First-principles data

Q: What does DFT (r2SCAN) give for AlRh5Ta2 [Pbam]?
A: The wavelength of the reflectance dip is 660 nm and the reflectivity at the dip wavelength is 53 %.

Task: estimate the r2SCAN+U result for CuMn2CrO6 [P1].
Answer: energy above the hull (EAH) 34 meV/atom and density 5.40 g cm⁻³

Task: estimate the r2SCAN+rVV10 result for C11H7Br2N5O6 [P-1].
Answer: minimum H–N interatomic distance 1.01 Å, minimum H–O interatomic distance 1.03 Å, minimum C–H interatomic distance 1.08 Å, minimum C–O interatomic distance 1.22 Å, minimum O–N interatomic distance 1.22 Å and minimum C–N interatomic distance 1.30 Å

Q: What does r2SCAN shifted to the HSE06 gap give for Cu2AlBS4 [I-4]?
A: The direct absorption onset at α = 1 μm⁻¹ is 3.58 eV, the calculated optical absorption onset relative to E_g is 0.58 eV, the direct absorption onset at α = 10 μm⁻¹ is 3.92 eV, the direct-transition absorption coefficient α(589 nm) is 0.00 per μm and the ideal solar cell efficiency for a 0.5 μm thick absorber with direct absorption only is 1.5 %.